formula & space group & functional & r2SCAN band gap with spin-orbit coupling [eV] \\
\hline
C$_{13}$H$_{13}$BrF$_{3}$NO$_{5}$ & P$\bar{1}$ & r2SCAN + SOC & 3.84 \\